{"formula": "triclinic RbZn2Se2O7H", "sg": "P-1", "xc": "r²SCAN", "electron effective mass [m_e]": 2.60}
{"formula": "triclinic C10H18MgN12O6", "sg": "P-1", "xc": "HSE06", "theoretical Eg (direct) [eV]": 4.11, "bandgap calculated with spin–orbit coupling (SOC) [eV]": 4.11}
{"formula": "orthorhombic GaPdYLa", "sg": "Amm2", "xc": "r²SCAN", "interband contribution to ε2 at 3 eV": 9.1, "interband contribution to ε2 at 5 eV": 5.1}
{"formula": "orthorhombic HgRbBrCl2", "sg": "Cmcm", "xc": "HSE06", "theoretical Eg (direct) [eV]": 3.07, "bandgap calculated with spin–orbit coupling (SOC) [eV]": 2.80, "theoretical lowest direct bandgap including spin-orbit interaction [eV]": 2.95}
{"formula": "Cu4GaTe5", "sg": "R3m", "xc": "r2SCAN+rVV10", "Te 5s-band center vs. EF (occupied states) [eV]": -11.52, "5p-projected electron count per Te site in the occupied bands": 4.5, "Te 5p-band center vs. EF (occupied states) [eV]": -3.08}
{"formula": "monoclinic CaTl2Br8", "sg": "C2/m", "xc": "r2SCAN+rVV10", "average net Bader charge per Tl atom [e]": 1.08, "average net Bader charge per Ca atom [e]": 1.57, "average net Bader charge per Br atom [e]": -0.47}
{"formula": "monoclinic NpGe2F8", "sg": "C2/m", "xc": "HSE06", "theoretical Eg (direct) [eV]": 3.07}
{"formula": "Cs3Sr2SnBr9", "sg": "P-3m1", "xc": "r2SCAN+rVV10", "energy spacing of the two uppermost valence bands [eV]": 1.04}